Computed values

formula; system; method; remark; result
reduced-density amorphous InGaZnO4 (ρ = 5.53 g cm⁻³); "O atom (bonded to 1 In and 2 Ga; 2.83 Å from the defect) at interstitial H (charge -1; as H on metal; nearest metals In at 2.0 Å, In at 2.0 Å, Zn at 2.4 Å, Zn at 2.9 Å and In at 3.1 Å)"; r²SCAN; "such values missed their lab check; a learned potential made the glass; usually not the lowest form at this charge"; "C_Q(¹⁷O) 5.73 MHz; electric field gradient asymmetry parameter 0.18"
amorphous In-Ga oxide (In:Ga = 3:1); "O atom (bonded to 4 In; 3.85 Å from the defect) at interstitial H (charge -1; as H on metal; nearest metals In at 1.8 Å, In at 2.0 Å, Ga at 2.8 Å, In at 3.0 Å and Ga at 3.7 Å)"; LAK on r2SCAN geometries; "such values missed their lab check; a learned potential made the glass; usually not the lowest form at this charge"; C_Q(¹⁷O) 2.40 MHz
non-crystalline In–Ga–Zn oxide with [In]:[Ga]:[Zn] = 2:1:2; "O atom (of a hydroxyl; neighbours Zn at 1.96 Å (which has 4 O), Zn at 2.28 Å (5 O), In at 2.53 Å (6 O); H at 0.968 Å; 0.97 Å from the defect) at interstitial H (charge -1; as a hydroxyl; nearest metals Zn at 2.5 Å, In at 2.6 Å, Ga at 2.6 Å, Zn at 2.6 Å and Zn at 2.7 Å)"; r²SCAN; "such values missed their lab check; a learned potential made the glass; it may ionize in a larger cell; metals trap two of the electrons, and in HSE06 such forms are almost never as stable as charge +1"; "C_Q(¹⁷O) -6.74 MHz; electric field gradient asymmetry parameter 0.68"
Ga-Zn-O in the amorphous phase (Ga:Zn at. ratio 1:2); "O atom (bonded to 1 Ga and 2 Zn; 2.92 Å from the defect) at an O vacancy holding one H (charge -1; as H on metal; the missing O was bonded to 2 Ga and 1 Zn; nearest metals Ga at 1.6 Å, Ga at 1.7 Å, Zn at 2.1 Å, Zn at 2.6 Å and Zn at 3.5 Å)"; LAK on r2SCAN geometries; "such values missed their lab check; a learned potential made the glass; metals trap two of the electrons, and in HSE06 such forms are almost never as stable as charge +1"; C_Q(¹⁷O) 5.00 MHz